Calculated properties

Crystal & Space group & System & Theory & Remark & Result \\
\hline
cubic BN & - & iron interstitial, charge +2, no free-carrier scattering & PBEsol (partly with r²SCAN force constants) + T-matrix and Boltzmann transport & the same calculation in r2SCAN missed its lab check on dopants that give free carriers; the defect's scattering is probably a little low; from a small supercell, whose images affect the defect strongly; rough, as an atom is too loosely held to be harmonic & lattice thermal conductivity κ$_L$ (300 K, 1e17 defects/cm³) 861 W/(m·K); phononic thermal conductivity at 300 K with 1 × 10¹⁸ defects per cubic centimeter 808 W/(m·K); k$_L$ (300 K, defect conc. 1e19 cm⁻³) 547 W/(m·K); lattice thermal conductivity at 300 K for a defect concentration of 1 × 10²⁰ cm⁻³ 165 W/(m·K) \\
ZnInGaO$_4$ & R3m & calcium at the gallium position, ordered model, charge -1, no free-carrier scattering, 1e20 defects/cm³, averaged over directions & PBEsol (partly with r²SCAN force constants) + T-matrix and Boltzmann transport & the same calculation in r2SCAN missed its lab check on dopants that give free carriers; the defect's scattering is probably a little low; the real, disordered material conducts heat much less well & lattice thermal conductivity κ$_L$ at 300 K for a boundary mean free path of 20 nm 5.02 W/(m·K); lattice thermal conductivity κ$_L$ at 300 K for a boundary mean free path of 100 nm 8.69 W/(m·K); lattice thermal conductivity κ$_L$ at 300 K for a boundary mean free path of 1000 nm 14.6 W/(m·K) \\
wurtzite GaN & P63mc & As on N's site, charge +1, 1 unpaired electron, no free-carrier scattering, 1e20 defects/cm³, averaged over directions & HSE06 (partly with r²SCAN force constants) + T-matrix and Boltzmann transport & the same calculation in r2SCAN missed its lab check on dopants that give free carriers; the defect's scattering is probably a little low; leaves out scattering by the defect's spin or reorientation; rough, as its electronic state depends on the k-points & lattice thermal conductivity κ$_L$ at 300 K for a boundary mean free path of 20 nm 14.4 W/(m·K); lattice thermal conductivity κ$_L$ at 300 K for a boundary mean free path of 100 nm 27.4 W/(m·K); lattice thermal conductivity κ$_L$ at 300 K for a boundary mean free path of 1000 nm 44.3 W/(m·K) \\
zinc-blende SiC & - & silver at the carbon position, charge +3, no free-carrier scattering, 1e20 defects/cm³ & r²SCAN + T-matrix and Boltzmann transport & this method missed its lab check on dopants that give free carriers & κ$_L$ (300 K, defect mass perturbation only) 202 W/(m·K) \\
wurtzite AlN & P6$_3$mc & tin at the aluminum position, charge -1, no free-carrier scattering, 1e20 defects/cm³, averaged over directions & HSE06 (partly with r²SCAN force constants) + T-matrix and Boltzmann transport & the same calculation in r2SCAN missed its lab check on dopants that give free carriers & κ$_L$ (300 K, defect mass perturbation only) 141 W/(m·K) \\
zinc-blende BP & - & copper interstitial, charge +1, no free-carrier scattering, 1e20 defects/cm³ & HSE06 (partly with r²SCAN force constants) + T-matrix and Boltzmann transport & the same calculation in r2SCAN missed its lab check on dopants that give free carriers & lattice thermal conductivity at 300 K with defect scattering from force-constant changes only (defect mass neglected) 327 W/(m·K) \\
zinc-blende InP & - & silicon at the phosphorus position, charge -1, no free-carrier scattering, 1e20 defects/cm³ & PBEsol (partly with r²SCAN force constants) + T-matrix and Boltzmann transport & the same calculation in r2SCAN missed its lab check on dopants that give free carriers; the change in the bonds probably reaches beyond the atoms calculated & κ$_L$ (300 K, defect mass perturbation only) 51.0 W/(m·K) \\
MgO & Fm$\bar{3}$m & iron at the magnesium position, charge +1, 5 unpaired electrons, no free-carrier scattering, 1e20 defects/cm³ & r²SCAN + T-matrix and Boltzmann transport & this method missed its lab check on dopants that give free carriers; the defect's scattering is probably a little low; leaves out scattering by the defect's spin or reorientation & lattice thermal conductivity κ$_L$ at 300 K for a boundary mean free path of 20 nm 17.7 W/(m·K); lattice thermal conductivity κ$_L$ at 300 K for a boundary mean free path of 100 nm 27.9 W/(m·K); lattice thermal conductivity κ$_L$ at 300 K for a boundary mean free path of 1000 nm 37.4 W/(m·K) \\